Computed values

According to a mean-field microkinetic model on rev-vdW-DF2 (worse than guessing on published processes), thermal ALD of Ru on Ru(0001) from Ru(EtCp)(dmpd), then HI, then H2 (doses: 10 Pa for 2 s then 100 Pa for 10 s then 100 Pa for 10 s, with 5 s purges, dmpd: 2,4-dimethylpentadienyl) (remark: this model missed its lab check; the model has no sink for the precursor's carbon, so any that stays limits growth; no growth of Ru, with solid C favoured; that may be false, as this functional puts deposition too far uphill) has a net areal density of Ru atoms added per cycle at 300 °C of 0.012 atoms/nm² and a net areal density of Ru atoms added per cycle at 400 °C of 0.13 atoms/nm².